Computed values

HSE gives an As–Pt defect pair (As_Si–Pt_Si) in diamond cubic Si (Fd-3m) (charge 0, spin 1/2, about Cs symmetry, nucleus: Si with 3 Si at 2.34 to 2.36 Å and 1 As at 2.38 Å, 3.88 Å from the atom with the most spin, mean of 2 alike) a net spin on the atom (in its Voronoi cell) of 0.017 electrons, a net s spin on the atom (in its PAW sphere) of 0.001 electrons, a net p spin on the atom (in its PAW sphere) of 0.006 electrons and a net d spin on the atom (in its PAW sphere) of 0.001 electrons.
PBEsol on HSE06 geometries gives a Fe interstitial defect (Fe_i) in beta-Si3N4 (P6_3/m) (charge -2, spin 1, about Cs symmetry, nucleus: Si with 4 N at 1.80 to 1.82 Å and 1 Fe at 2.42 Å, 2.42 Å from the atom with the most spin) a net spin on the atom (in its Voronoi cell) of -0.030 electrons.
DD-PBE0 on HSE06 geometries predicts that a N interstitial defect (N_i) in 4H-SiC (4H polytype, charge 0, spin 1/2, about Cs symmetry, nucleus: Si with 4 C at 1.85 to 1.89 Å, 4.4 Å from the atom with the most spin, mean of 2 alike) has a net spin on the atom (in its Voronoi cell) of 0.008 electrons.
r2SCAN on HSE06 geometries predicts that interstitial F next to interstitial H in α-quartz SiO2 (P3221) (charge +1, spin 1/2, about C1 symmetry, nucleus: Si with 4 O at 1.59 to 1.69 Å, 1.69 Å from the atom with the most spin) (remark: HSE06, which gave the structure, may spread the hole too far) has a net spin on the atom (in its Voronoi cell) of -0.010 electrons.
HSE predicts that Zr replacing Hf (Zr_Hf) in monoclinic HfO2 (charge -1, spin 1/2, about C1 symmetry, nucleus: Hf with 7 O at 2.05 to 2.25 Å, 3.57 Å from the atom with the most spin) has a net spin on the atom (in its Voronoi cell) of 0.010 electrons and a net d spin on the atom (in its PAW sphere) of 0.010 electrons.
DD-PBE0 on HSE06 geometries predicts that Se replacing O (Se_O) in InGaZnO4 (P2/m) (Ga and Zn ordered in rows, charge +3, spin 1/2, on the O site with 1 Ga and 3 In at a mean 2.15 Å, about C1 symmetry, nucleus: Ga with 4 O at 1.81 to 1.93 Å and 1 Se at 2.63 Å, 2.63 Å from the atom with the most spin) (remark: this charge is never the stable one) has a net spin on the atom (in its Voronoi cell) of 0.015 electrons.